Calculated properties

With AM05, we obtain for tetragonal Co₃Pt₂Cu₃ (P4mm, no. 99) (-3% biaxial strain in the (001) plane) a net magnetic moment μ of 0.73 μ_B/atom. Calculations on tetragonal MnFeCo₂Ni₄ (P4̄m2, no. 115) (on the lattice of MnFeNi4Pt2) with DFT (PBE) yield a net magnetic moment μ of 1.53 μ_B/atom.